DFT results

With r2SCAN+U, we obtain for IrNi$_{2}$MgO$_{6}$ [R3] an Ir atomic magnetic moment μ(Ir) of -1.02 μB.

Calculations on AmSb$_{3}$O$_{9}$ [Cmcm] with r2SCAN yield an Am atomic magnetic moment μ(Am) of 5.51 μB.

Calculations on TiNiRhSn [I-4m2] with r2SCAN yield a Ti atomic magnetic moment μ(Ti) of 0.22 μB, a Ni atomic magnetic moment μ(Ni) of 0.57 μB and a Rh atomic magnetic moment μ(Rh) of 0.20 μB.

Calculations on EuCaCl$_{4}$ [Cmmm] with r2SCAN+rVV10 yield a Eu atomic magnetic moment μ(Eu) of 6.86 μB.

Calculations on PuCs$_{3}$Br$_{6}$ [P2$_{1}$/c] with r2SCAN+U yield a Pu atomic magnetic moment μ(Pu) of 4.81 μB.

With r2SCAN, we obtain for CuPt$_{2}$Ni$_{2}$ [Immm] a Ni atomic magnetic moment μ(Ni) of 0.88 μB and a Pt atomic magnetic moment μ(Pt) of 0.25 μB.

With r2SCAN, we obtain for PtNi$_{5}$ [C2/m] a Pt atomic magnetic moment μ(Pt) of 0.32 μB.

Calculations on Sr3CrTa2O9 [P-3m1] with r2SCAN+U yield a Cr atomic magnetic moment μ(Cr) of 2.22 μB and a Ta atomic magnetic moment μ(Ta) of -0.14 μB.